Calculations on Ni on Hf's site in monoclinic HfO2 (P21/c) (net spin 2 μB at charge -2 and 1 μB at charge -3) with DD-r²SCAN (remark: such values missed their lab check) yield a vertical photoionisation energy for electron release from charge state -3 of 2.00 eV.